Calculated properties

GGA-PBEsol run on Cu ad-cluster of 5 atoms on Cu(111), lowest-energy structure found, unreacted with the surface (remark: the same calculation in r2SCAN+rVV10 missed its lab check) finished: −E_form per atom of the adsorbed cluster, relative to isolated adatoms (positive = stable) = 0.39 eV, energy cost of splitting off one atom as an isolated adatom = 0.65 eV, formation energy per atom with respect to bulk metal = 0.57 eV, binding energy per atom relative to free atoms (positive = bound) = 3.51 eV, E_3 + E_2 − EN (adsorbed clusters, N the total number of atoms) = 0.99 eV
harmonic transition-state theory on RPBE//rev-vdW-DF2 run on CH2C(CH2)NH2(ads) → CH2C(CH2)NH(ads) + H(ads) on Ni-terminated δ-Ni2Si(100) (axes b < a < c) finished: log10 of the forward rate constant in s⁻¹ at 200 °C = 0.9, log10 of the forward rate constant in s⁻¹ at 300 °C = 3.1, log10 of the forward rate constant in s⁻¹ at 400 °C = 4.6, log10 of the reverse rate constant in s⁻¹ at 300 °C, per site at unit coverages = 6.2